## Ge3Si7 [No. 44], biaxially strained by -1.6% in the (001) plane
PBEsol results
remark: doubtful: the gap is so narrow that the bands may be inverted
m_e*: 0.26 mₑ